DFT results

DFT-HSE06 predicts that Nd2NiO4 in I4/mmm (+2% biaxial strain in the (110) plane) has a magnetic moment of 0.86 μ_B/atom.
DFT-PBE predicts that Mo4InSe8 in F-43m (+3% axial strain in the [110] direction) (remark: doubtful: the cells may differ in a second way, such as a distortion that only some of them made, so their differences needn't come from the stated change) has a magnetic moment of 0.05 μ_B/atom.
DFT-PBE gives VNbO4 in Cmmm (-0.5% isotropic strain within the (001) plane) a magnetic moment of 0.32 μ_B/atom.
DFT-PBE predicts that Sc3Mn2OsSi3 in Amm2 has a magnetic moment of 0.50 μ_B/atom.